First-principles data

Calculations on AuGeSi (Amm2) with DFT-r2SCAN yield an electric field gradient (EFG) V_zz at germanium nuclei of 11.9 ×10²¹ V/m², a η_Q(Ge) of 0.23, an absolute value of eQV_zz/h at the germanium nucleus of 56.4 MHz, a highest NQR transition frequency for Ge of 9.36 MHz, an electric field gradient (EFG) V_zz at silicon nuclei of 3.37 ×10²¹ V/m² and a η_Q(Si) of 0.10.

With r2SCAN+U, we obtain for TiCr2La2RaO9 (#65) an average net Bader charge per Ra atom of 1.60 e, an average net Bader charge per La atom of 2.17 e, an average net Bader charge per Cr atom of 1.87 e, an average net Bader charge per Ti atom of 2.35 e and an average net Bader charge per O atom of -1.34 e.

With r2SCAN+rVV10, we obtain for La3CTe (#62) an average net Bader charge per La atom of 1.17 e, an average net Bader charge per C atom of -2.03 e and an average net Bader charge per Te atom of -1.47 e.

With r2SCAN+rVV10, we obtain for Y2MgBi (P4/mmm) a wavelength at the reflectance minimum of 600 nm and a minimum reflectance of the dip of 49 %.

With DFT-r2SCAN, we obtain for CuPdBaGe2 (#119) a volume of 21.3 Å³ per atom.

With DFT-r2SCAN, we obtain for Ag2CoY5 (#55) a σ_abs/V for a small spherical nanoparticle in water at λ = 400–700 nm of 23 μm²/μm³ and a σ_abs/V for a small spherical nanoparticle in water at λ = 700–1350 nm of 6.0 μm²/μm³.

Calculations on VLi7As4 (#15) with DFT-r2SCAN yield an average net Bader charge per Li atom of 0.86 e, an average net Bader charge per V atom of 1.24 e and an average net Bader charge per As atom of -1.82 e.

Calculations on TcNa3KO5 (#12) with DFT-r2SCAN yield a mean Tc spin moment together with the spin it induces in its surroundings of 1 μB.

With DFT-r2SCAN, we obtain for MgCaBa2 (#99) a free-carrier plasma frequency of 2.29 eV, a square root of the mean-square Fermi velocity of 3.69 ×10⁵ m/s, a ρ·λ of 37.9 ×10⁻¹⁶ Ω m², a lowest free-carrier plasma energy of 1.33 eV, a maximum plasma frequency of 2.64 eV and a product of resistivity and electron mean free path along the most favourable axis of 30.2 ×10⁻¹⁶ Ω m².

With DFT-r2SCAN, we obtain for Au2PtPd3 (#123) a ⟨ε_2^inter⟩ (800–2500 nm) of 46.

With r2SCAN+U+rVV10, we obtain for VLiNaBr6 (#5) a magnetic moment at the V site of 1.14 μB.

Calculations on Bi3Y8AsTe4 (#166) with r2SCAN+rVV10 yield a CIELAB lightness of 62, a CIELAB a* of -3, a yellowness (b*) of -3 and a C* of 4.

Calculations on ZnBa2SbS5 (#36) with r2SCAN+rVV10 yield an absolute value of eQV_zz/h at the antimony nucleus of 133 MHz and a highest NQR transition frequency for Sb of 39.6 MHz.

With r2SCAN+SOC, we obtain for SnHfS4 (#12) a SOC-corrected r2SCAN band gap of 0.39 eV.

With r2SCAN+U+rVV10, we obtain for TiMgCsBr6 (#5) an electric field gradient (EFG) V_zz at cesium nuclei of -6.55 ×10²¹ V/m², a η_Q(Cs) of 0.03, an absolute value of eQV_zz/h at the cesium nucleus of 0.543 MHz, a highest NQR transition frequency for Cs of 0.116 MHz, an electric field gradient (EFG) V_zz at magnesium nuclei of 0.091 ×10²¹ V/m² and a η_Q(Mg) of 0.94.

Calculations on PuCs5O6 (#12) with r2SCAN+U yield a magnitude of the Pu spin magnetic moment with spin-orbit coupling of 1.18 μB and a total m_s (with SOC) of 0.97 μB per formula unit.

Calculations on K2AgYCl6 (P21/c) with r2SCAN+rVV10 yield a 3p-projected electron count per K site in the occupied bands of 6.0, a centroid of the occupied K 3p PDOS (E_VBM = 0) of -12.11 eV, a 4d-projected electron count per Ag site in the occupied bands of 9.9, a centroid of the occupied Ag 4d PDOS (E_VBM = 0) of -1.42 eV, a 4d-projected electron count per Y site in the occupied bands of 1.6 and a 3p-projected electron count per Cl site in the occupied bands of 5.6.

With DFT-r2SCAN, we obtain for ordered MgGa0.5Al0.5 (#123) a shear modulus of 33.8 GPa, an E of 84.7 GPa, a Poisson ratio of 0.25, a mass density of 3.25 g/cm³, an inverse volume compressibility of 57.1 GPa and an elastic anisotropy (universal index) of 0.05.

Calculations on Sn2K2RbBr7 (#44) with r2SCAN+rVV10 yield a 5p-projected electron count per Sn site in the occupied bands of 1.6, a 4p-projected electron count per Br site in the occupied bands of 5.5 and a centroid of the occupied Br 4p PDOS (E_VBM = 0) of -2.38 eV.

With r2SCAN+U, we obtain for Li4NiMn3P4O16 (#6) a 2p-projected electron count per O site in the occupied bands of 5.1 and a centroid of the occupied O 2p PDOS (E_VBM = 0) of -4.22 eV.

With DFT-r2SCAN, we obtain for Ca4Au3Zn (Pmm2) a closest Au–Zn contact distance of 2.69 Å, a closest Au–Au contact distance of 2.89 Å and a closest Ca–Au contact distance of 3.05 Å.

With DFT-r2SCAN, we obtain for CuY3N (#63) an Y-4d N(E_F) per eV per Y atom of 0.60, a Cu-3d N(E_F) per eV per Cu atom of 0.071 and a N-2p N(E_F) per eV per N atom of 0.051.

With DFT-r2SCAN, we obtain for Ga3Co4Nb (#166) a free-carrier plasma frequency of 2.98 eV, a square root of the mean-square Fermi velocity of 3.38 ×10⁵ m/s, a ρ·λ of 20.6 ×10⁻¹⁶ Ω m², a lowest free-carrier plasma energy of 2.42 eV, a maximum plasma frequency of 3.23 eV and a product of resistivity and electron mean free path along the most favourable axis of 17.3 ×10⁻¹⁶ Ω m².

Calculations on SnGaIrSr (#160) with DFT-r2SCAN yield a resistivity–mean free path product along the worst axis of 19.5 ×10⁻¹⁶ Ω m².

With DFT-r2SCAN, we obtain for CsRb2HgH5 (I4/mcm) an electric field gradient (EFG) V_zz at cesium nuclei of -4.42 ×10²¹ V/m², a η_Q(Cs) of 0.00, an absolute value of eQV_zz/h at the cesium nucleus of 0.367 MHz, a highest NQR transition frequency for Cs of 0.079 MHz, an electric field gradient (EFG) V_zz at rubidium nuclei of -2.72 ×10²¹ V/m² and a η_Q(Rb) of 0.19.

With r2SCAN+rVV10, we obtain for NpDy2Cs2S6 (#12) an electric field gradient (EFG) V_zz at cesium nuclei of -13.4 ×10²¹ V/m², a η_Q(Cs) of 0.05, an absolute value of eQV_zz/h at the cesium nucleus of 1.11 MHz and a highest NQR transition frequency for Cs of 0.237 MHz.

Calculations on InPtHf (#189) with DFT-r2SCAN yield a bandgap calculated with spin–orbit coupling (SOC) of 0.00 eV.

With r2SCAN+U+rVV10, we obtain for Ti3SeBr4Cl3 (P3) a mean Bader basin volume V_Bader of Ti of 10.2 Å3, a mean Bader basin volume V_Bader of Se of 32.6 Å3, a mean Bader basin volume V_Bader of Br of 32.7 Å3 and a mean Bader basin volume V_Bader of Cl of 29.5 Å3.

With DFT-r2SCAN, we obtain for Zn2Mg9Ba3 (#71) a D(E_F) of 0.61 per eV per atom.

With DFT-r2SCAN, we obtain for IrP3O9 (#2) a shear modulus of 29.7 GPa, an E of 64.3 GPa, a Poisson ratio of 0.08, a mass density of 3.93 g/cm³, an inverse volume compressibility of 22.6 GPa and an elastic anisotropy (universal index) of 2.3.

Calculations on AgIr2Y3 (#123) with DFT-r2SCAN yield an Y-4d N(E_F) per eV per Y atom of 0.47, an Ir-5d N(E_F) per eV per Ir atom of 0.43 and an Ag-4d N(E_F) per eV per Ag atom of 0.051.

Calculations on Rb2NaAlP2 (Ibam) with r2SCAN+rVV10 yield an absolute value of eQV_zz/h at the sodium nucleus of 3.31 MHz, a highest NQR transition frequency for Na of 1.77 MHz, an electric field gradient (EFG) V_zz at aluminum nuclei of -0.169 ×10²¹ V/m², a η_Q(Al) of 0.93, an absolute value of eQV_zz/h at the aluminum nucleus of 0.600 MHz and a highest NQR transition frequency for Al of 0.161 MHz.